r²SCAN+rVV10 predicts that hydroxylated anatase-phase TiO$_2$(001), 4.7 terminal OH per nm², after adsorbing 1.6 HCl per nm² (1.28 nm² cell) (remark: from a provisional projection) has a mean H-O ICOHP (added H bonded to 1 O) of -9.06 eV and a mean H-O bond order ICOBI (added H bonded to 1 O) of 0.74.
r²SCAN+rVV10 gives F-containing amorphous HfO$_2$ (restructured, HF uptake of 5.0 molecules nm⁻²) (1.20 nm² cell) (remark: a rebuilt layer, which a real surface needn't reach; from a provisional projection; one patch of a glass that a learned potential made) a mean H-O ICOHP (added H bonded to 1 O) of -9.10 eV and a mean H-O bond order ICOBI (added H bonded to 1 O) of 0.73.